## MoS2 in the monolayer limit, one impact of a neutral 25 eV Ar atom, incident along the normal, on a line that passes 0.98 Å from S at the top and 1.12 Å from Mo 1.6 Å below the top, slab at 0 K, depths below the host's highest atom, negative above it
r2SCAN molecular dynamics results
remark: one trajectory, not a mean
slab kinetic energy at 1.2 fs: 0.00 eV
slab kinetic energy at 7.1 fs: 0.00 eV
slab kinetic energy at 13.1 fs: 0.01 eV
slab kinetic energy at 19.3 fs: 0.34 eV
slab kinetic energy at 26.6 fs: 3.22 eV
slab kinetic energy at 39.6 fs: 5.00 eV

## HfZrO4 [Pc], vacancy of Hf, polar orthorhombic phase, Hf and Zr in alternate (001) planes, charge -3, spin 1/2, about C1 symmetry, nucleus: Zr with 7 O at 2.00 to 2.31 Å, 2.14 Å from the atom with the most spin
hybrid DFT (HSE06) results
remark: this charge is never the stable one; the isotropic part is numerically unsure by about 3 MHz; the isotropic part lacks core polarization
isotropic ⁹¹Zr HFCC: 12.1 MHz

## a 2-atom Au cluster on bare Si(100), with buckled dimers (p(2×2)), lowest form found, unreacted with the surface
r2SCAN+rVV10 results
remark: this method missed its lab check; may include a change of the surface itself; a much lower form may have been missed
−E_form per atom of the adsorbed cluster, relative to isolated adatoms (positive = stable): 0.06 eV
single-atom removal energy, referenced to an isolated adatom on the surface: 0.13 eV
formation energy per atom with respect to bulk metal: 0.01 eV
Eb = (E_slab + n E_atom − E_cluster/slab)/n: 3.81 eV

## O atom in an interstitial site at the Σ11 (113) symmetric tilt grain boundary with tilt axis [1-10] in fluorite CoSi2, one solute atom per 0.94 nm²
DFT (PBEsol) results
remark: not checked against measurements; the fracture surfaces are metastable
ΔW_sep per solute atom (Rice-Wang), as-cleaved solute site, negative for embrittlement: 0.71 eV

## hafnium nitride [Fm-3m], vacancy-assisted Co migration, on Hf's site, paired with a vacancy of Hf
optB86b-vdW on r2SCAN geometries results
remark: not checked against measurements; activation energies built on it missed their lab check
activation energy for migration in three dimensions: 3.09 eV
energy of the highest solute–vacancy exchange transition state above the lowest-energy solute–vacancy pair: 3.09 eV

## reaction Ru(CH2CHCH2)(CH2CHCH)(cod)* → Ru(CH2CHCH2)(cod)* + CH2CHCH* on Ru(0001), cod: 1,5-cyclooctadiene
harmonic transition-state theory on optB88-vdW//rev-vdW-DF2 results
remark: the same calculation in rev-vdW-DF2 missed its lab check on barriers
log10(kf/s⁻¹) at 200 °C: 6.4
log10(kf/s⁻¹) at 300 °C: 7.7
log10(kf/s⁻¹) at 400 °C: 8.6
log10 of the backward rate constant in site⁻¹ s⁻¹ at 300 °C and unit coverages: 6.5

## non-crystalline Si2N2O, one triplet O2 molecule, at one cell's bottleneck, centred 1.92 Å from the nearest atom of the undisturbed glass, closest contact O to Si 1.99 Å, at the transition state
r2SCAN+rVV10 results
remark: a learned potential made the glass; the search can miss sites where the gas takes an electron or reacts; for the intact gas, which may also react with the glass; the gas reacts beyond the saddle; the gas is partly an ion, which semilocal DFT favours; some of the gas's spin passes to the glass
largest harmonic wavenumber of the guest species with the host immobilized: 1160 cm^-1
2nd highest harmonic frequency of the guest (host atoms fixed): 490 cm^-1
3rd highest harmonic vibrational wavenumber of the guest in the rigid glass: 370 cm^-1
harmonic wavenumber ν̃ of the 4th highest guest mode in a rigid glass matrix: 260 cm^-1
harmonic wavenumber ν̃ of the 5th highest guest mode in a rigid glass matrix: 190 cm^-1

## gaseous TiI3⁻, triplet, anion of: titanium triiodide
r2SCAN-D4//ωB97X-D3(BJ) results
remark: the singlet is spin-contaminated, so the true gap is probably about twice this
singlet–triplet splitting ΔEST (singlet minus triplet, no ZPE): 0.36 eV